First-principles data

r²SCAN gives InGa₂P₃ (space group I4̄m2) ((001) biaxial strain, ε = -3%) a V/N of 21.2 Å³ per atom.

LDA+U predicts that Ba4PtPd (space group C2/m) has a DOS within ~0.2 eV of E_F of 0.460 states/eV per atom.

r²SCAN gives Zr₄AuGaN₂ (space group P6̄m2) a unit-cell edge length a of 3.287 Å, a c-axis lattice parameter of 13.95 Å, a density ρ of 8.390 g/cm³ and a mean nearest-neighbour distance of 2.437 Å.

HSE06 predicts that ordered KCuSe₀.₅S₀.₅ (space group C2/m) has a mean nearest-neighbour (NN) distance of selenium for a coordination number of 3 of 2.437 Å and a mean nearest-neighbour (NN) distance of sulfur for a coordination number of 3 of 2.303 Å.

r²SCAN gives BaMgPtO₃ (space group C2/m) (remark: doubtful) a direction-averaged hole mass m_h (harmonic mean) of 3.289 m_0.

r²SCAN gives Cu₂SiS₂Te (space group Imm2) (at 4 GPa) a V/N of 19.2 Å³ per atom.

r²SCAN gives Sc₂Ni₂Si (space group Immm) ((001) biaxial strain, ε = -0.75%) a lowest Γ-point phonon frequency excluding acoustic modes (imaginary reported as negative) of 166.0 cm^-1.

PBEsol+D3(BJ) gives KHI₂ (space group I4/mcm) ((001) biaxial strain, ε = +1.5%) a V/N of 31.0 Å³ per atom.